DFT results

Within RPBE, an individual molybdenum adatom on a two-monolayer pseudomorphic rhenium film on Ru(0001) (remark: not checked against measurements; the added element's arrangement is assumed) is found to have a hopping diffusion barrier in the easiest direction of 0.344 eV.
Within DFT (r2SCAN), Au on Si's site next to interstitial H in diamond cubic Si in Fd-3m (net spin 1 μB at charge +1 and 2 μB at charge 0) (remark: the spin is unsure) is found to have a mass-weighted displacement ΔQ between the charge states (+1/0) of 1.09 amu^½ Å and a largest displacement of an atom between the charge states (+1/0) of 0.06 Å.
Within DFT (r2SCAN), the H-H pair (Hᵢ–Hᵢ) in 2H-MoS₂ in P6₃/mmc, no. 194 (2H polytype, at the measured lattice, charge 0, Ci symmetry, local vibrational mode: the 4th highest of 4, mainly a rattling of the whole H2 molecule) is found to have a share of the mode's kinetic energy (on the other of the defect's two H) of 0.45, a share of the mode's kinetic energy (on one of the defect's two H) of 0.45 and an angle of the motion from the c axis (for the other of the defect's two H) of 82 degrees.
Within rev-vdW-DF2//r²SCAN+rVV10, the reaction Hf-O-H* + SiCl4 → Hf-O-SiCl3* + HCl (next cycle's ligand exchange; following O-H* + HfCl4 → O-HfCl3* + HCl and then O-HfCl3* + H2O → O-HfCl2(OH)* + HCl and then O-HfCl2(OH)* + H2O → O-HfCl(OH)2* + HCl and then O-HfCl(OH)2* + H2O → O-Hf(OH)3* + HCl; the grafted Hf is bonded to one O and one OH of the surface) on low-cristobalite SiO₂(101) with 4.9 single silanol groups per square nanometre (1.63 nm² cell) (remark: r2SCAN+rVV10 missed its lab check on barriers) is found to have an activation barrier (from an intermediate) of 0.94 eV, a transition-state energy (relative to the separated reactants) of -0.11 eV, a reverse barrier (from an intermediate) of 1.03 eV and an overall barrier (largest rise from any state to a later one, desorption included) of 0.94 eV.
Within PBE0-D3(BJ), the gas-phase reaction W(OiPr)6 → W(OiPr)5 + OiPr (remark: not checked against measurements) is found to have a bond dissociation enthalpy at 298 K of 308.8 kJ/mol and a reaction entropy at 298 K and 1 bar of 236 J/(mol K).
H2O adsorbed on a full inhibitor layer of (dimethylamino)trimethylsilane (bound by SiMe3(NMe2) + H* → SiC3H9* + C2H7N; 3.4 per nm²) on amorphous TiO₂ with 4.1 OH/nm² (1.46 nm² cell, gas at 10 Pa) was studied in transition-state theory on HSE06-D3(BJ)//r²SCAN+rVV10 (remark: r2SCAN+rVV10 missed its lab check on layers' densities and losses; one patch of a glass that a learned potential made), where its log10 of the equilibrium fractional coverage by the intact molecule, ignoring reactions (250 °C) equals -7.7.
Within rev-vdW-DF2//r²SCAN+rVV10, HexSH adsorbed on bare α-MoO3(010) (coverage 0.77 per nm², intact) (remark: not checked against measurements; the gap nearly closes, so it's sensitive to the cell and method) is found to have an adsorption energy (negative if bound) of -0.49 eV.
An O atom (bonded to 1 In and 2 Ga; 2.61 Å from the defect) at an O vacancy (charge 0; the missing O was bonded to 2 Ga and 1 Zn; nearest metals Ga at 1.4 Å, Ga at 1.4 Å, Zn at 2.1 Å, In at 3.1 Å and Zn at 3.2 Å) in amorphous In-Ga-Zn-O (In:Ga:Zn = 1:1:2) was studied in DFT (r2SCAN) (remark: such values missed their lab check; a learned potential made the glass), where its quadrupole coupling C_Q of ¹⁷O equals 6.07 MHz and its field-gradient asymmetry η equals 0.31.
magnesium interstitial in amorphous Ta₃₆Si₁₄N₅₀ (relaxed from the largest voids, mean over sites) was studied in DFT (r2SCAN) (remark: a learned potential made the glass), where its Bader charge of Mg (at rest) equals 1.71 e, its Bader volume of Mg (at rest) equals 5.1 Å³, its magnetic moment of Mg (at rest) equals 0.0 μB and its distance from Mg to its nearest atom (at rest) equals 2.02 Å.
Within scalar-relativistic r²SCAN, a pair of neutral B and K atoms in vacuum (lowest electronic state found, spin-unrestricted) is found to have a net number of unpaired spins (0.3 Å apart) of 0.00, a net number of unpaired spins (0.35 Å apart) of 0.00, a net number of unpaired spins (0.4 Å apart) of 0.00, a net number of unpaired spins (0.45 Å apart) of 0.00, a net number of unpaired spins (0.5 Å apart) of 0.00 and a net number of unpaired spins (0.6 Å apart) of 2.
Within RPBE, the Σ17 (410)[001] symmetric tilt grain boundary in bcc W (remark: the same calculation in r2SCAN missed its lab check) is found to have a grain boundary energy of 2.430 J/m².
A Zn atom (bonded to 5 O at 1.92 to 2.33 Å) in amorphous In-Zn-O with In:Zn = 1:3 (defect-free, quenched sample 3) was studied in LAK on r²SCAN geometries (remark: such values missed their lab check; a learned potential made the glass), where its quadrupole coupling C_Q of ⁶⁷Zn equals 19.6 MHz.
Within r²SCAN+rVV10, polar orthorhombic (Pca21) Hf0.5Zr0.5O2 with Sc on 6.25% of the cation sites and compensating vacancies on 1.56% of the O sites ((111) film at 0% biaxial strain, one quasi-random Hf15Zr15Sc2O63 cell, single domain, axis 1 the long one and 3 along the polarization as counted from fluorite) is found to have a clamped-ion piezoelectric constant e33 of 0.61 C/m², an internal-strain part of the piezoelectric constant e33 of -1.85 C/m² and a clamped-ion elastic constant C33 of 434 GPa.
Within LAK on r²SCAN geometries, an O atom (bonded to 1 In, 2 Ga and 1 Zn; to 2 Ga and 1 Zn without the defect; 2.99 Å from the defect) at an O vacancy (charge 0; the missing O was bonded to 2 In and 1 Zn; nearest metals In at 1.6 Å, In at 1.7 Å, Zn at 2.2 Å, Ga at 3.2 Å and Zn at 3.3 Å) in reduced-density amorphous InGaZnO₄ (ρ = 5.24 g cm⁻³) (remark: such values missed their lab check; a learned potential made the glass) is found to have a quadrupole coupling C_Q of ¹⁷O of 3.12 MHz.
Within r²SCAN + T-matrix and Boltzmann transport, an As-for-Al substitution (As_{Al}) in wurtzite AlN (charge -2, As relaxed off the site, no free-carrier scattering, 1e20 defects/cm³, averaged over directions) (remark: this method missed its lab check on dopants that give free carriers; the defect's scattering is probably a little low) is found to have a lattice thermal conductivity at 200 K of 125 W/(m K), a lattice thermal conductivity at 400 K of 77.2 W/(m K) and a lattice thermal conductivity at 600 K of 59.3 W/(m K).
V_O near an interface of HfO₂/SiO₂/Si(110) (2.9 Å into the amorphous HfO2 from interface 2, the first interface of SiO2 with HfO2, at a site bonded to 4 Hf) was studied in TASK (remark: one site in one model; shallow levels aren't counted; the defect moves or rebonds away from this site; a lower structure may be missing), where its stable charge across the gap of Si equals 2 e.